First-principles data

N2* on C6H6-precovered Mo(110), 1.7 C6H6 nm⁻², 1.75 nm² cell; r2SCAN+rVV10//rev-vdW-DF2 (remark: the same calculation in rev-vdW-DF2 missed its lab check on clean surfaces; the clean surface's cell may differ in width); adsorption energy difference from the bare surface (positive if weaker) -0.05 eV
H2 adsorbed on Ru(10-15) precovered with 1.8 chd per nm², 1.69 nm² cell, chd: 1,3-cyclohexadiene; optB88-vdW//rev-vdW-DF2 (remark: the same calculation in rev-vdW-DF2 missed its lab check on clean surfaces; an adsorbed state may be short-lived; it may split as it lands; the clean surface's cell may differ in width); adsorption energy difference from the bare surface (positive if weaker) 0.07 eV
atomic H adsorbed on Ir(211) precovered with 1.6 (MeCp) per nm², 1.82 nm² cell; RPBE//rev-vdW-DF2 (remark: the same calculation in rev-vdW-DF2 missed its lab check on clean surfaces; the clean surface's cell may differ in width); adsorption energy difference from the bare surface (positive if weaker) 0.01 eV
Rh(C2H4)2Cp adsorbed on Rh(211) precovered with 7.9 NH per nm², 1.78 nm² cell; r2SCAN+rVV10//rev-vdW-DF2 (remark: the same calculation in rev-vdW-DF2 missed its lab check on clean surfaces; the slab's lower magnetic state isn't used; it binds differently on the clean surface); adsorption energy difference from the bare surface (positive if weaker) 2.42 eV